[r2SCAN+U] CsFe(CO₃)₂ in R3̄, No. 148: DOS effective mass md* of the conduction band = 13 m_e, effective density of states for electrons at room temperature = 1.2e+21 per cm³, energy of the next same-spin conduction band above the lowest conduction band = 0.04 eV, mh = 5.2 m_e, valence-band density-of-states effective mass = 7.2 m_e, hole effective density of states (Nv) at room temperature = 4.8e+20 per cm³
[r2SCAN+rVV10] Ag₂CdGeTe₂Se₂ in C2, No. 5: DOS effective mass md* of the conduction band = 0.079 m_e, effective density of states for electrons at room temperature = 5.6e+17 per cm³, energy of the next conduction band above the lowest one = 1.67 eV, mh = 0.75 m_e, valence-band density-of-states effective mass = 1.3 m_e, hole effective density of states (Nv) at room temperature = 3.6e+19 per cm³